DFT results

formula & symmetry & system & functional & calculated E$_g$ [eV] \\
\hline
trigonal Y$_3$Si$_2$I(11$\bar{2}$0) & P$\bar{3}$m1, no. 164 & 6.2 Å thin film & GGA-PBEsol & 0.0 \\